Mg2CdZnTe4 (P1) / r²SCAN+D3(BJ)-ATM (remark: doubtful: it includes the strain energy of another functional's geometry) / relative energy vs. the Pm ordering with 46% heteroatomic pairs: 0.350 meV per atom
Cd4AsPCl2 (P1) / PBE+D3(BJ) (remark: doubtful: it includes the strain energy of another functional's geometry) / relative energy vs. the Pm ordering with 46% heteroatomic pairs: -43.44 meV per atom